Computed values

single Hf adatom on the Ir(111) surface | transition-state theory on r2SCAN+rVV10 (remark: this method missed its lab check on barriers) | hop frequency per pathway in the easiest direction at 25 °C 38000 s⁻¹ | hop frequency per pathway in the easiest direction at 100 °C 1.4e+06 s⁻¹ | hop frequency per pathway in the easiest direction at 250 °C 8.1e+07 s⁻¹ | hop frequency per pathway in the easiest direction at 400 °C 7.7e+08 s⁻¹
otherwise H-terminated Ge(001)-2×1, band of the rock of GeH3 bonded to Ge (4 modes per cell) at the reacting site after the step Ge2H6(g) → GeH3* + GeH3* (at the two atoms of one dimer (bare Ge and bare Ge)), simulation cell of 2.6 nm² | r2SCAN+rVV10 (remark: the product may have lower forms) | harmonic vibrational frequency (intensity-weighted average) 450 cm⁻¹ | harmonic vibrational frequency upon H-to-D isotopic substitution 330 cm⁻¹